DFT results

According to DFT-PBEsol, Sn7Si2C3 (space group Cm) has a mean density of states in a window of roughly ±0.4 eV centred on E_F of 0.155 states/eV per atom. At the HSE06+D3(BJ) level, ZnSeO4 (space group I41/a) (+1.5% uniaxial strain along [100], other dimensions held) shows a computed bandgap of 4.06 eV. At the DFT-r2SCAN level, Pb₅BeS₃Se₃ (space group P3m1) shows a crystallographic density D_x of 5.977 g cm⁻³, an average distance from each atom to its closest neighbor of 2.632 Å, a lattice constant a of 3.957 Å, a lattice constant c of 28.23 Å and a mean Pb-site bond distance (CN = 4) of 2.953 Å. At the HSE06+BSE level, LaYO₃ (space group P2/c) (remark: doubtful) shows a lowest direct exciton binding energy of 0.617 eV and a real part of the complex refractive index at 589 nm with excitonic effects of 2.073. At the DD-r²SCANH level, LiAgPb2Cl6 (space group R3) shows a computed minimum direct band gap of 5.577 eV and a 50th-percentile optical transition energy of 9.185 eV. At the DFT-HSE06 level, CrTeBr (space group C2/m) shows a highest spin magnetic moment among all atomic sites of 3.409 Bohr magnetons. According to PET-MAD-S 1.6+D3(BJ) (machine-learned potential), Li₅HF₄ (space group R-3m) ((0001) in-plane biaxial strain of +4.5%) has a strain-induced change in total energy of 14.94 meV per atom and a mean biaxial stress (tension positive) of 6.302 GPa. At the DFT-PBEsol level, Ti2ZrTaW4Si4 (space group Amm2) (on the lattice of Hf2ZrTaW4Si4) shows a mean density of states in a window of roughly ±0.4 eV centred on E_F of 0.736 states/eV per atom, a Hill shear modulus of 104.8 GPa, a Hill Young's modulus E_H of 264.8 GPa, a polycrystalline Poisson's ratio ν (Hill average) of 0.263, a longitudinal wave velocity of the polycrystalline aggregate of 5.514 km/s and a transverse sound velocity v_t of the polycrystalline aggregate of 3.127 km/s. According to rVV10, C₃H₅AuClN (space group P2₁/m) (at 8 GPa) (remark: doubtful: the cell isn't fully relaxed) has an average volume per atom of 9.4 Å^3/atom. According to DFT-r2SCAN, Rb₃CrO₈ (space group I-42m) (remark: doubtful) has a hole eff. mass (directional harmonic avg.) of 4.921 m_e. According to DFT-PBEsol, Sr₃Ga₃Ge₂TaO₁₄ (space group P321) has an average volume per atom of 13.5 Å^3/atom. According to vdW-DF3-opt1, TiNb₃CN₃ (space group P3m1) has a mean density of states in a window of roughly ±0.2 eV centred on E_F of 0.441 states/eV per atom.